Calculations on Tc on C's site in C (space group Fd-3m) (charge 0, spin 1/2, about D2d symmetry, nucleus: C with 4 C at 1.53 to 1.55 Å, 4.38 Å from the atom with the most spin, mean of 4 alike) with PBEsol on HSE06 geometries yield an isotropic ¹³C hyperfine coupling a of 1.35 MHz, an axial ¹³C hyperfine coupling b (A∥ = a + 2b) of 0.23 MHz and a net spin on the atom (in its Voronoi cell) of 0.000 electrons.

Calculations on the B–Mg complex (B$_{\mathrm{Si}}$–Mg$_{\mathrm{Si}}$) in 4H-SiC (4H polytype, charge 0, spin 3/2, on the quasi-cubic site of Si and the quasi-cubic site of Si, about C1 symmetry, nucleus: C with 1 B at 1.77 Å and 3 Si at 1.89 to 1.90 Å, 2.62 Å from the atom with the most spin) with PBEsol on HSE06 geometries (remark: the ground state is unsure) yield an isotropic ¹³C hyperfine coupling a of 15.4 MHz, an axial ¹³C hyperfine coupling b (A∥ = a + 2b) of 3.24 MHz and a net spin on the atom (in its Voronoi cell) of 0.120 electrons.